First-principles data

the reaction Rh(CH2CHCH2)(CO)2* → Rh(CH2CHCH2)(CO)* + CO* on Al/Rh-terminated RhAl(110) precovered with 15.8 Al per nm², 1.01 nm² cell
functional: harmonic transition-state theory on RPBE//rev-vdW-DF2
remark: the surface itself rearranges; may be too fast, as any rise to the separated fragments isn't counted
log10 of the forward rate constant in s⁻¹ (200 °C): 7.9
log10 of the forward rate constant in s⁻¹ (300 °C): 8.7
log10 of the forward rate constant in s⁻¹ (400 °C): 9.3
log10 of the reaction probability per collision from the gas (300 °C): -6.2

cleavage of adsorbed Si3H8 to adsorbed SiH3SiH2SiH2 plus adsorbed H on Ru/Si-terminated CsCl-type RuSi(110) precovered to 2.1 tmm per nm², 0.97 nm² cell, tmm: trimethylenemethane
functional: r2SCAN+rVV10//rev-vdW-DF2
remark: the same calculation in rev-vdW-DF2 missed its lab check on clean surfaces' barriers; an adsorbate has partly split; it may split as it lands
activation barrier from the adsorbed reactant: 1.22 eV